GGA-PBEsol gives the band of the O-H stretch of hydrogen-bonded OH bonded to Hf and Si (one mode per cell) at the reacting site before the step O-HfBr3* + H2S → O-HfBr2(SH)* + HBr (earlier: HfBr4 binds at O-H and loses Br as HBr) on SiO2(101) (α-cristobalite, 4.9 single silanols/nm²) (1.6 nm² cell) (remark: not checked against measurements) an infrared intensity per cell for polarization perpendicular to the surface of 5.8 km/mol.
r2SCAN ΔSCF on r2SCAN+rVV10 geometries predicts that an O atom (in C11H10Co2O5; bonded to C; one of 5 alike) of the adsorbed product of the step CCTBA → CO* + C11H10Co2O5* (CCTBA dissociates at its Co-C bond) on bare Al(111) (coverage 0.91 per nm²) (remark: not checked against measurements; the product may have lower forms) has a ΔEB(O 1s) + Φ(adsorbate-free surface), relative to gaseous Co2(CO)6(HC≡CtBu), O bonded to C of -2.51 eV, an initial-state part of the O 1s shift (relative to O bonded to C in gaseous CCTBA, after adding the adsorbate-free surface's work function) of -0.18 eV and a final-state (screening) part of the O 1s shift (relative to O bonded to C in gaseous CCTBA, after adding the adsorbate-free surface's work function) of -2.33 eV.
r2SCAN+rVV10//rev-vdW-DF2 predicts that the reaction Ni(CO)4* → Ni(CO)3* + CO* on Ni-terminated δ-Ni2Si(100) (axes b < a < c) precovered with 22.9 Ni per nm² (1.05 nm² cell) (remark: the same calculation in rev-vdW-DF2 missed its lab check on clean surfaces' barriers; may include the slab's own magnetism; the top lies below the separated reactants or products) has an ETS − E(gas-phase reactant) of -3.36 eV.
rev-vdW-DF2 with HSE06 band edges gives Sr on Zn's site in MgZnSe2 (P-4m2) (an ordered alloy, with the pure elements as reservoirs) (remark: not converged with the cell's size; not checked against measurements) a formation energy with the Fermi level at midgap of -1.40 eV and a favoured charge state with the Fermi energy at the middle of the band gap of 0.00 e.